formula; symmetry; system; functional; remark; result
polar orthorhombic HfO2 with Ti substituting for 6.25% of the cations; -; clamped to the polar phase's (001) plane at +3% biaxial strain, in its own lowest orientation, one quasi-random Hf30Ti2O64 cell; r2SCAN+rVV10; not checked against measurements; "shortest edge of the pseudocubic cell 4.927 Å; middle edge of the pseudocubic cell 5.148 Å; longest edge of the pseudocubic cell 5.379 Å"
non-crystalline In–Ga–Zn oxide with [In]:[Ga]:[Zn] = 1:3:6; -; "Ga atom (bonded to 4 O; 2.45 Å from the defect) at interstitial H (charge -1; as a hydroxyl; nearest metals Zn at 2.3 Å, Zn at 2.4 Å, Ga at 2.4 Å, Zn at 2.7 Å and Zn at 2.9 Å)"; LAK on r2SCAN geometries; "such values missed their lab check; a learned potential made the glass; metals trap two of the electrons, and in HSE06 such forms are almost never as stable as charge +1; the sign means little, as η is near 1"; quadrupole coupling C_Q of ⁷¹Ga -12.9 MHz
amorphous SiO2 with 4.1 OH per nm²; -; "N atom (in a molecule with no bond to the surface; bonded to 2 C and Hf; one of 3 alike) of intact adsorbed HfCp(NMe2)3, coverage 0.69 per nm²"; HSE06 ΔSCF on r2SCAN+rVV10 geometries; "not checked against measurements; one small patch, and a learned potential made the glass; the surface is metastable, as it has a lower form; at best metastable, as a reacted form is lower"; core-level N 1s binding-energy shift (relative to N bonded to 2 C and Hf in gaseous HfCp(NMe2)3) 0.52 eV
the gas-phase dissociative electron attachment e⁻ + ZrF4(NHMe2) → ZrF4⁻ + HNMe2; -; -; r2SCAN-D4//ωB97X-D3(BJ); not checked against measurements; thermochemical threshold energy at 0 K 0.54 eV
Al2Lu; Fd-3m; O_i defect; DFT (r2SCAN); not checked against measurements; "formation energy relative to that of O's most stable site (extreme Al-rich limit, where a native defect costs no energy) 0.00 eV; formation energy relative to that of O's most stable site (extreme Lu-rich limit, where a native defect costs no energy) 0.00 eV; formation energy relative to that of O's most stable site (chemical potentials midway between their two extremes) 0.00 eV"
amorphous Ga2O3; -; "12 O atoms (those within 4 Å of the defect) at an O vacancy (charge 0; the missing O was bonded to 3 Ga; nearest metals Ga at 1.6 Å, Ga at 1.6 Å, Ga at 3.0 Å, Ga at 3.1 Å and Ga at 3.8 Å)"; DFT (r2SCAN); "not checked against measurements; a learned potential made the glass"; mean initial-state O 1s binding-energy shift (relative to the same atoms without the defect) -0.07 eV
the reaction TiCl4(g) + 9/2 SiH3Cl(g) → TiSi(s) + 3/2 SiHCl3(g) + 2 SiCl2(g) + 6 H2(g); -; -; CCSD(T) with measured sublimation enthalpies and rev-vdW-DF2's formation energy of the solid; -; reaction enthalpy at 298 K 2.09 eV
molybdenum; Im-3m; substitutional Zr (Mo site) at the mixed-character 1/2⟨111⟩ dislocation with 71° between line and Burgers vector, Burgers vector 1/2⟨111⟩, line along ⟨111⟩, glide plane (110), one defect per 8.1 Å of line; DFT-PBEsol; the same calculation in r2SCAN missed its lab check in other metals; binding energy to the dislocation (positive if they attract) 0.74 eV
the gas-phase dissociative ionization e⁻ + GaMe2(dmae) → GaMe(dmae)⁺ + CH3 + 2 e⁻; -; dmae: 2-dimethylaminoethoxo; ωB97M-V//ωB97X-D3(BJ); not checked against measurements; thermochemical threshold energy at 0 K 8.42 eV
Hf3As2; Pnma; r2SCAN structure, axes b < c < a; LAK; -; mean Fermi velocity 3.61 ×10⁵ m/s
elementary step AlH(CH3)2F* → AlH(CH3)2* + F* at the Al/Ir-terminated (110) surface of IrAl; -; -; harmonic transition-state theory on optB88-vdW//rev-vdW-DF2; "the same calculation in rev-vdW-DF2 missed its lab check on barriers; a bond is so stretched that an adsorbate may be little more than its pieces"; "log10 of the forward rate constant in s⁻¹ (200 °C) 3.5; log10 of the forward rate constant in s⁻¹ (300 °C) 5.3; log10 of the forward rate constant in s⁻¹ (400 °C) 6.6; log10 of the backward rate constant in s⁻¹ (300 °C, per site at unit coverages) 10.2"
dissociation of adsorbed CH2C(CH)O into adsorbed CH2C(C)O and H on Rh(111); -; -; harmonic transition-state theory on optB88-vdW//rev-vdW-DF2; the same calculation in rev-vdW-DF2 missed its lab check on barriers; "log10 of the forward rate constant in s⁻¹ (200 °C) 10.1; log10 of the forward rate constant in s⁻¹ (300 °C) 10.8; log10 of the forward rate constant in s⁻¹ (400 °C) 11.3; log10 of the backward rate constant in s⁻¹ (300 °C, per site at unit coverages) 9.9"